Calculated properties

PBE0-D3(BJ) on a saddle from the learned potential OrbMol-v2 predicts that the gas-phase exchange reaction Mo(N(CH₃)₂)4 + SiH₂I₂ → Mo(N(CH₃)₂)3I + SiH₂IN(CH₃)₂ (remark: not checked against measurements; DFT didn't confirm this saddle) has a transition-state electronic energy relative to the separated reactants (singlet path, step 1 of 2) of -9.4 kJ/mol.
PBE0-D3(BJ) on a saddle from the learned potential OrbMol-v2 predicts that the gas-phase proton-transfer reaction IrHF₅ + H₂ → IrH₂F₄ + HF (remark: not checked against measurements; DFT didn't confirm this saddle; a far lower saddle may exist; strong spin-orbit coupling is left out) has a transition-state electronic energy relative to the separated reactants (doublet path, step 2 of 2) of 33.5 kJ/mol.